Computed values

When Pt3CuAl2 in P3m1 is calculated with GGA-PBEsol (remark: without LO-TO splitting), the highest Γ-point phonon frequency is 400 1/cm. We ran GGA-PBEsol on NbNi2 in I4/mmm (remark: without LO-TO splitting) and found that its highest Γ-point phonon frequency is 243 1/cm. We ran PET-OMat-S (machine-learned potential) on tetragonal Zr4Nb4Mo in I4/mmm, tetragonal (remark: without LO-TO splitting) and found that its highest Γ-point phonon frequency is 196 1/cm. We ran rVV10 on monoclinic C6Cl4S4 in P2_1/c, monoclinic (remark: without LO-TO splitting) and found that its highest Γ-point phonon frequency is 1546 1/cm.